compound & space group & case & theory & BEEF-vdW hydrogen adsorption energy E$_{ads}$ [eV] & BEEF-vdW adsorption energy of CH$_{3}$ [eV] & BEEF-vdW adsorption energy difference E$_{ads}$(H) − E$_{ads}$(CH$_{3}$) [eV] \\
\hline
MgPtBi & F-43m & (111) surface & BEEF-vdW, on RPBE's structures & -0.17 & 0.84 & -1.01 \\